w-ZnS with a 180° domain wall on (31-40), stepped IDB* (a kink each 3½ cells), propagating through movement of those kinks
functional: r²SCAN+rVV10
Zn mean bond length (domain interior): 2.326 Å
average zinc bond length at the domain wall: 2.323 Å
mean Zn bond length at the transition state for domain-wall motion: 2.320 Å

clean Rh(111) surface, O atom (bonded to C; O-C 1.19 Å) of intact adsorbed dicobalt hexacarbonyl tert-butylacetylene, coverage = 1.01/nm2
functional: r²SCAN ΔSCF on r²SCAN+rVV10 geometries
remark: its lab check passed, but had no case like this; at best metastable, as a reacted form is lower
O 1s BE (vs. EF, one-point calibration to experiment): 531.26 eV

δ-ZnCl₂ (100) slab, ligand transfer Cl* + Al(CH3)3 → CH3* + AlCl(CH3)2, which hands CH3 to a top Zn atom (originally bonded to 4 Cl), surface unit cell of 1.82 nm²
functional: rev-vdW-DF2//r²SCAN+rVV10
remark: r2SCAN+rVV10 missed its lab check on barriers
forward activation barrier starting from the adsorbed reactant: 0.38 eV
transition state energy with respect to the separated reactants: -0.06 eV
Ea,rev (from an intermediate): 0.05 eV
overall activation barrier including product desorption (maximum energy increase from any state to a subsequent one): 0.76 eV

Ge, nearest-neighbor Hᵢ–Si_{Ge} pair, at the measured lattice, charge +1, C3v symmetry, local vibrational mode: the highest of 4, an asymmetric Si-H-Ge stretch
functional: PBEsol
remark: rough, as the stretch pulls hard on its neighbours
harmonic mode frequency ω (64-site supercell, Brillouin zone sampled at one point): 1875 1/cm

orthorhombic Cu₇Cd₄As (copper cadmium arsenide) (space group No. 58), structure optimized with r2SCAN, axes chosen so that b > a > c
functional: PBEsol
⟨vF⟩: 6.23 ×10⁵ m/s

the gas-phase dissociative ionization e⁻ + c-C5HF7 → C5HF6⁺ (SMILES F[C]1C(F)=CC(F)(F)C1(F)F) + F + 2 e⁻, parent molecule: 1,3,3,4,4,5,5-heptafluorocyclopentene
functional: r²SCAN-D4//ωB97X-D3(BJ)
minimum energy thermochemically required for the reaction at 0 K: 13.19 eV

MgCu2-type YPt₂, r2SCAN-optimized geometry
functional: r2SCAN
areal ballistic conductance for transport normal to the (001) plane: 0.405 ×10¹⁵ S/m²
areal ballistic conductance for transport normal to the (110) plane: 0.424 ×10¹⁵ S/m²
areal ballistic conductance for transport normal to the (111) plane: 0.433 ×10¹⁵ S/m²

cubic Ir (space group No. 225), Ti–Ti solute pair (both atoms on Ir lattice sites), supercell of 108 sites, pair distance 2.86 Å, ideal sites 2.72 Å apart, 4 shared host neighbours
functional: RPBE on rescaled r²SCAN geometries
remark: the same calculation in r2SCAN missed its lab check on indium's pairs in Cu and Ag; the interaction reaches far, so further shells and periodic images may matter
binding energy (positive for attraction): -0.441 eV

a-In-Ga-O (cation ratio In:Ga = 1:1), H atom (neighbours In at 1.87 Å (which has 5 O), In at 2.33 Å (6 O); nearest O at 2.65 and 2.71 Å) at interstitial H (charge -1; as H on metal; nearest metals In at 1.9 Å, In at 2.3 Å, In at 2.7 Å, In at 3.2 Å and Ga at 3.4 Å)
functional: LAK on r²SCAN geometries
remark: such values missed their lab check, which had only other elements; a learned potential made the glass; usually not the lowest form at this charge
C_Q (e²qQ/h) of ²H: 0.043 MHz
ηQ: 0.30

the gas-phase protolysis Ir(MeCp)(chd) + HI → Ir(chd)I + MeCpH, MeCpH: 1-methylcyclopentadiene, chd: 1,3-cyclohexadiene
functional: ωB97X-D3(BJ)
Ir-I distance (new bond, first product): 2.52 Å
Mayer bond order of the new Ir-I bond in the first product: 1.01
q_Hirshfeld(Ir) in product 1: 0.10 e
newly formed H–C bond distance in product 2: 1.11 Å
Mayer bond order of the second product's new hydrogen–carbon bond: 0.92

AlN in the NaCl (B1) structure containing 4.17% magnesium and 4.17% silicon on the metal sites, zero pressure, one Al₄₄Mg₂Si₂N₄₈ SQS
functional: r²SCAN+rVV10
remark: this method missed its lab check
ΔE vs. wurtzite (B4): 316.2 meV per formula unit

AlAs (aluminum arsenide), C_{Al}, charge state -1, free-carrier scattering neglected, defect concentration 1 × 10²⁰ cm⁻³
functional: PBEsol (partly with r²SCAN force constants) + T-matrix and Boltzmann transport
remark: the same calculation in r2SCAN missed its lab check on dopants that give free carriers; the defect's scattering is probably a little low; from a small supercell, whose images affect the defect strongly
κph at 300 K for a 20 nm phonon-boundary scattering length: 6.77 W m-1 K-1
κph at 300 K for a 100 nm phonon-boundary scattering length: 14.7 W m-1 K-1
κph at 300 K for a 1000 nm phonon-boundary scattering length: 26.6 W m-1 K-1

In-Ga-Zn oxide (amorphous, 4:1:1 metal atomic ratio), In atom (bonded to 4 O and 1 H; to 5 O without the defect; 2.03 Å from the defect) at an O vacancy holding one H (charge +1; as H on metal; the missing O was bonded to 4 In; nearest metals In at 2.0 Å, In at 2.1 Å, In at 2.2 Å, In at 2.8 Å and In at 3.7 Å)
functional: HSE06 on r²SCAN geometries
remark: such values missed their lab check, which had only other elements; a learned potential made the glass
¹¹⁵In quadrupole coupling C_Q (eQV_zz/h): 313 MHz

cubic AlP (aluminum phosphide) (space group No. 216), negative Frank partial dislocation, (111) stacking fault bounded by 1/3⟨111⟩ partials running along ⟨110⟩, minimum-energy core found, arrayed dipoles with a core-to-core spacing of 19 Å
functional: dielectric-dependent r²SCAN hybrid on r²SCAN geometries
remark: not checked against measurements
total energy per unit length of dislocation line, E_core + Eel + ESF, Al/P core average: 1.234 eV/Å

TiN(111) capped by 1 ML O in the next-layer N positions, with one in three O bearing H, reaction O-H* + HfCl4 → O-HfCl3* + HCl, supercell area 0.93 nm², p_gas = 10 Pa
functional: transition-state theory on r²SCAN+rVV10
remark: this method missed its lab check on sticking probabilities; a higher saddle may lie on the way; other bonds change too
log10(k_−1/s⁻¹) for the reverse step at 250 °C: 6.4
log10 of the reaction probability per surface collision at 250 °C: 0.0

second intermediate in the aqueous cleavage of the Si-O bond of SiF2-O in the ring SiF2O(SiH2O)3 (a cluster model of SiO2) by acid hydrolysis with H3O⁺, 3 further explicit waters, etchant at 1 mol/L, associative path; at this point: adduct
functional: B3LYP-D4/C-PCM
Si–O distance to the leaving group: 1.656 Å

a-InGaZnO₄ at a low density of 4.75 g/cm³, O atom (bonded to 2 In and 1 Zn; 3.37 Å from the defect) at interstitial H (charge -1; as H on metal; nearest metals Zn at 1.7 Å, In at 1.9 Å, In at 3.4 Å, Zn at 3.5 Å and Ga at 3.5 Å)
functional: LAK on r²SCAN geometries
remark: such values missed their lab check; a learned potential made the glass; usually not the lowest form at this charge; includes a lasting rearrangement of the glass
¹⁷O quadrupole coupling constant (C_Q): 2.89 MHz

Ta2N (space group P-3m1), randomly placed Si atoms on Ta sites, 12.1 per 100 lattice sites, or 18% of the Ta sites, atoms at rest, averaged over directions
functional: LDA + Kubo-Greenwood on PBEsol geometries
remark: not checked against measurements; the lattice partly rebuilt itself on relaxing; a cell changed shape, which a film might not allow
ρ_res: 120 μΩ cm
ratio of residual resistivity ρ0 to defect content: 9.9 μΩ cm per % of sites

the aqueous cleavage of the Si-C bond of Si(OH)3-C≡CH (a cluster model of a low-k film, as made or after a plasma) by acid hydrolysis with H3O⁺, 3 further explicit waters, etchant at 1 mol/L, associative path
functional: DLPNO-CCSD(T)/CBS//B3LYP-D4 plus ωB97M-V/SMD solvation
remark: this method missed its lab check; the change with temperature is unreliable; probably too high, as the hydronium must stay beside the bond
base-10 logarithm of the per-bond Eyring rate in s⁻¹ at 80 °C and an etchant concentration of 1 mol L⁻¹: -12.8
base-10 logarithm of the per-bond Eyring rate in s⁻¹ at 160 °C and an etchant concentration of 1 mol L⁻¹: -10.0

In-Ga-Zn oxide (amorphous, 2:2:1 metal atomic ratio), O atom (bonded to 4 In at 2.12 to 2.26 Å), pristine, quenched model 2
functional: LAK on r²SCAN geometries
remark: such values missed their lab check; a learned potential made the glass
¹⁷O quadrupole coupling constant (C_Q): -2.83 MHz

aqueous cleavage of the Si-O bond of Si(CH=CH2)(OH)2-OSiH3 (a cluster model of a low-k film or a silane's monolayer) by water (helped by H3PO4), explicit solvation by 3 further H2O, 1 mol dm⁻³ etchant, by an associative mechanism
functional: PBE0-D3(BJ)/SMD//B3LYP-D4
remark: this method missed its lab check; the change with temperature is unreliable
base-10 logarithm of the per-bond Eyring rate in s⁻¹ at 80 °C and an etchant concentration of 1 mol L⁻¹: -1.1
base-10 logarithm of the per-bond Eyring rate in s⁻¹ at 160 °C and an etchant concentration of 1 mol L⁻¹: -0.8

Lu2Au (space group Pnma), r2SCAN structure, axes b < a < c
functional: PBEsol + Boltzmann transport with a constant mean free path
remark: not checked against measurements
relative resistivity change in a transverse magnetic field (orbital effect, averaged over three axes, B times mean free path of 100 T nm): 3.4 %
relative resistivity change in a transverse magnetic field (orbital effect, averaged over three axes, B times mean free path of 1000 T nm): 73 %
longitudinal orbital MR (three-axis average, field × mean free path = 100 T nm): 1.9 %
longitudinal orbital MR (three-axis average, field × mean free path = 1000 T nm): 27 %

gas-phase dissociation n-C4F9⁻ → n-C3F7 + CF2⁻, parent molecule: nonafluorobutyl radical
functional: ωB97M-V//ωB97X-D3(BJ)
remark: not checked against measurements
dissociation energy D_0: 4.15 eV

solid Ti(C16H34N2O2)(OiPr)2 (C16H34N2O2 has SMILES CN(CCN(C)CC([O-])C(C)(C)C)CC([O-])C(C)(C)C), molecular crystal, space group P-1, Z = 2 in the primitive cell
functional: rev-vdW-DF2
average titanium–oxygen bond length: 1.889 Å
average titanium–nitrogen bond length: 2.343 Å
closest approach of hydrogen atoms in different molecules: 2.19 Å
shortest intermolecular d(C···H): 2.78 Å
shortest intermolecular d(O···H): 2.76 Å